Calculated properties

According to r2SCAN+rVV10, SiH2S (space group Pmmn) has an electron effective mass along c of 0.36 m0, an a-axis electron effective mass of 0.83 m0 and a conduction-band effective mass along b of 1.7 m0.
At the r2SCAN+rVV10 level, LaCm3O4Br4 (space group Amm2, #38) shows a Cm spin moment magnitude (with SOC) of 6.17 μB.
At the DFT-r2SCAN level, LaCeCu2O2Te2 (space group P4mm, #99) shows a size of the Cu NMR quadrupolar coupling CQ of 3.04 MHz, a highest Cu NQR frequency of 1.59 MHz, an electric field gradient Vzz at O of 0.31 ×10²¹ V/m², a η of the EFG at O of 0.56, a size of the O NMR quadrupolar coupling CQ of 0.192 MHz and a highest O NQR frequency of 0.055 MHz.
At the DFT-r2SCAN level, Ca5Si2N6 (space group C2/c, #15) shows an electron DOS effective mass of 0.50 m0, a NC (300 K) of 8.9e+18 cm⁻³, an energy distance from the lowest conduction band to the next of 0.39 eV, an effective hole mass of 1.3 m0, an effective hole mass for density of states calculations of 1.9 m0 and a valence band effective density of states Nv at 300 K of 6.5e+19 cm⁻³.
According to DFT-r2SCAN, Sr3Pt3Sn (space group Cmcm) has a resistivity–mean free path product along the worst axis of 47.2 ×10⁻¹⁶ Ω m².
At the DFT-r2SCAN level, the La-Pt-Ag compound La3PtAg2 (space group Cmmm, #65) shows a Fermi-level DOS projected onto La 5d orbitals (per eV per La atom) of 1.06, a Fermi-level DOS projected onto La 4f orbitals (per eV per La atom) of 0.13, a Fermi-level DOS projected onto Pt 5d orbitals (per eV per Pt atom) of 0.19 and a Fermi-level DOS projected onto Ag 4d orbitals (per eV per Ag atom) of 0.074.
According to DFT-r2SCAN, Cs4SrF6 (cesium strontium fluoride) (space group R-3c, #167) has a nearest-neighbour Sr–F distance of 2.41 Å and a nearest-neighbour Cs–F distance of 2.93 Å.
At the r2SCAN+rVV10 shifted to the HSE06 gap level, RaCd2P2 (radium cadmium phosphide) (space group P-3m1, #164) shows a computed absorption threshold measured from the band-gap energy of 0.10 eV, a lowest photon energy with direct absorption coefficient α_dir ≥ 10 μm⁻¹ of 2.26 eV, a direct absorption coefficient at 589 nm of 7.9 per μm and an ideal solar cell efficiency for a 0.5 μm thick absorber with direct absorption only of 30.2 %.